Computed values

Task: estimate the r2SCAN meta-GGA result for HfMo$_{5}$ (P4/mmm, #123).
Answer: c$_{33}$ 375.0 GPa, c$_{44}$ 89.26 GPa, Poisson's ratio (Hill) 0.301, longitudinal wave velocity of the polycrystalline aggregate 5.778 km/s, isotropic aggregate V$_{S}$ 3.085 km/s and Debye temperature from elastic constants 403.7 K

Task: estimate the HSE06 hybrid DFT result for Co$_{2}$In$_{2}$Ge (P-3m1, #164).
Answer: c$_{33}$ 163.6 GPa, c$_{44}$ 85.54 GPa, Poisson's ratio (Hill) 0.304, longitudinal wave velocity of the polycrystalline aggregate 4.866 km/s, isotropic aggregate V$_{S}$ 2.582 km/s and Debye temperature from elastic constants 343.3 K

Q: What does GGA-PBEsol give for CaCu2Al (P63/mmc)?
A: The c$_{33}$ is 75.86 GPa, the c$_{44}$ is 18.32 GPa, the Poisson's ratio (Hill) is 0.269, the longitudinal wave velocity of the polycrystalline aggregate is 4.892 km/s, the isotropic aggregate V$_{S}$ is 2.750 km/s and the Debye temperature from elastic constants is 342.9 K.

Q: What does HSE06 hybrid DFT give for Sc2PBi (P63/mmc)?
A: The c$_{33}$ is 140.6 GPa, the c$_{44}$ is 68.61 GPa and the Poisson's ratio (Hill) is 0.257.

Task: estimate the HSE06 hybrid DFT result for Y$_{3}$As$_{2}$Bi (P-3m1, #164).
Answer: c$_{33}$ 124.5 GPa, c$_{44}$ 60.88 GPa, Poisson's ratio (Hill) 0.231, longitudinal wave velocity of the polycrystalline aggregate 4.588 km/s, isotropic aggregate V$_{S}$ 2.712 km/s and Debye temperature from elastic constants 299.6 K

Q: What does GGA-PBEsol give for Ru4CuAl5 (P-6m2)?
A: The c$_{33}$ is 335.5 GPa, the c$_{44}$ is 109.9 GPa, the Poisson's ratio (Hill) is 0.267, the longitudinal wave velocity of the polycrystalline aggregate is 6.565 km/s, the isotropic aggregate V$_{S}$ is 3.700 km/s and the Debye temperature from elastic constants is 512.0 K.

Task: estimate the GGA-PBEsol result for Hf$_{4}$AlP (I422, #97).
Answer: c$_{33}$ 266.2 GPa, c$_{44}$ 107.9 GPa, ħω_p (directional average) 2.899 eV, intraband plasma energy for polarisation parallel to the basal plane 2.573 eV, ħω_p,c 3.461 eV and direction-averaged ρλ 23.95 10⁻¹⁶ Ω m²

Q: What does rev-vdW-DF2 give for ScSI (R-3m, #166)?
A: The c$_{33}$ is 30.95 GPa, the c$_{44}$ is 8.60 GPa, the Poisson's ratio (Hill) is 0.337 and the hole effective mass m$_{h}$* harmonically averaged over directions is 0.689 m_0.

Q: What does rVV10 give for LaGaO$_{2}$S (P4mm, #99)?
A: The c$_{33}$ is 128.4 GPa, the c$_{44}$ is 34.03 GPa, the Poisson's ratio (Hill) is 0.297, the longitudinal wave velocity of the polycrystalline aggregate is 5.380 km/s, the isotropic aggregate V$_{S}$ is 2.890 km/s and the Debye temperature from elastic constants is 370.2 K.

Q: What does GGA-PBEsol give for K$_{2}$NaLiTe$_{2}$ (P-4m2, #115)?
A: The c$_{33}$ is 29.96 GPa, the c$_{44}$ is 9.46 GPa, the Poisson's ratio (Hill) is 0.275, the longitudinal wave velocity of the polycrystalline aggregate is 3.260 km/s, the isotropic aggregate V$_{S}$ is 1.815 km/s and the Debye temperature from elastic constants is 190.3 K.

Q: What does GGA-PBEsol give for Na2SrSbF (P4/mmm)?
A: The c$_{33}$ is 76.11 GPa, the c$_{44}$ is 22.99 GPa, the Poisson's ratio (Hill) is 0.202, the longitudinal wave velocity of the polycrystalline aggregate is 4.301 km/s, the isotropic aggregate V$_{S}$ is 2.627 km/s and the Debye temperature from elastic constants is 303.6 K.

Q: What does HSE06+D3(BJ) give for Sc$_{2}$N (R-3m, #166)?
A: The c$_{33}$ is 247.8 GPa, the c$_{44}$ is 27.10 GPa, the Poisson's ratio (Hill) is 0.301, the longitudinal wave velocity of the polycrystalline aggregate is 7.164 km/s, the isotropic aggregate V$_{S}$ is 3.819 km/s and the Debye temperature from elastic constants is 512.3 K.

Q: What does GGA-PBEsol give for YPt$_{4}$CuGa$_{2}$ (P4/mmm, #123)?
A: The c$_{33}$ is 254.2 GPa, the c$_{44}$ is 53.52 GPa, the Poisson's ratio (Hill) is 0.357, the longitudinal wave velocity of the polycrystalline aggregate is 4.215 km/s, the isotropic aggregate V$_{S}$ is 1.989 km/s and the Debye temperature from elastic constants is 267.5 K.

Q: What does GGA-PBEsol give for CsBeP (P6$_{3}$/mmc, #194)?
A: The c$_{33}$ is 94.85 GPa, the c$_{44}$ is 20.86 GPa, the Poisson's ratio (Hill) is 0.202, the longitudinal wave velocity of the polycrystalline aggregate is 4.697 km/s, the isotropic aggregate V$_{S}$ is 2.872 km/s and the Debye temperature from elastic constants is 329.6 K.

Task: estimate the GGA-PBEsol result for Mg$_{4}$AuAg$_{2}$ (R-3m, #166).
Answer: c$_{33}$ 101.5 GPa, c$_{44}$ 29.85 GPa, Poisson's ratio (Hill) 0.290, longitudinal wave velocity of the polycrystalline aggregate 4.029 km/s, isotropic aggregate V$_{S}$ 2.192 km/s and Debye temperature from elastic constants 271.6 K

Q: What does GGA-PBEsol give for AlB$_{2}$ (P6/mmm, #191)?
A: The c$_{33}$ is 402.0 GPa, the c$_{44}$ is 47.03 GPa, the highest Γ-point phonon frequency of the simulation cell is 971.4 1/cm and the Poisson's ratio (Hill) is 0.229.

Task: estimate the DFT-LDA result for Ge$_{3}$SeTe$_{2}$ (P3m1, #156).
Answer: c$_{33}$ 59.48 GPa, c$_{44}$ 41.33 GPa, Poisson's ratio (Hill) 0.216, longitudinal wave velocity of the polycrystalline aggregate 3.872 km/s, isotropic aggregate V$_{S}$ 2.331 km/s and Debye temperature from elastic constants 264.4 K

Q: What does GGA-PBEsol give for Cd$_{3}$Pt$_{4}$Li (I4/mmm, #139)?
A: The c$_{33}$ is 193.9 GPa, the c$_{44}$ is 72.43 GPa, the Poisson's ratio (Hill) is 0.337, the longitudinal wave velocity of the polycrystalline aggregate is 3.965 km/s, the isotropic aggregate V$_{S}$ is 1.964 km/s and the Debye temperature from elastic constants is 261.1 K.

Task: estimate the DFT-LDA result for SrCaNCl (R-3m, #166).
Answer: c$_{33}$ 115.7 GPa, c$_{44}$ 39.77 GPa, Poisson's ratio (Hill) 0.245, longitudinal wave velocity of the polycrystalline aggregate 5.698 km/s, isotropic aggregate V$_{S}$ 3.310 km/s and Debye temperature from elastic constants 405.4 K

Task: estimate the GGA-PBEsol result for Hf$_{2}$TiN (P6$_{3}$/mmc, #194).
Answer: c$_{33}$ 302.7 GPa, c$_{44}$ 70.39 GPa, Poisson's ratio (Hill) 0.268, longitudinal wave velocity of the polycrystalline aggregate 4.959 km/s, isotropic aggregate V$_{S}$ 2.792 km/s and Debye temperature from elastic constants 368.5 K

Q: What does rVV10 give for TaReS$_{3}$Te (P3m1, #156)?
A: The c$_{33}$ is 59.06 GPa, the c$_{44}$ is 8.90 GPa, the largest atomic spin magnetic moment is 0.168 Bohr magnetons and the Poisson's ratio (Hill) is 0.334.

Q: What does GGA-PBEsol give for GeSi7 (R3)?
A: The c$_{33}$ is 167.2 GPa, the c$_{44}$ is 59.26 GPa, the Poisson's ratio (Hill) is 0.222, the empirical-model Hv is 8.974 GPa, the longitudinal wave velocity of the polycrystalline aggregate is 7.375 km/s and the isotropic aggregate V$_{S}$ is 4.410 km/s.

Task: estimate the GGA-PBEsol result for Ba3CaS4 (P4/mmm).
Answer: c$_{33}$ 108.9 GPa, c$_{44}$ 19.72 GPa, Poisson's ratio (Hill) 0.261, longitudinal wave velocity of the polycrystalline aggregate 4.579 km/s, isotropic aggregate V$_{S}$ 2.605 km/s and Debye temperature from elastic constants 278.3 K

Task: estimate the GGA-PBEsol result for Ru5PdSi4 (P4/mmm).
Answer: c$_{33}$ 433.8 GPa, c$_{44}$ 96.92 GPa, Poisson's ratio (Hill) 0.312, longitudinal wave velocity of the polycrystalline aggregate 6.636 km/s, isotropic aggregate V$_{S}$ 3.467 km/s and Debye temperature from elastic constants 495.1 K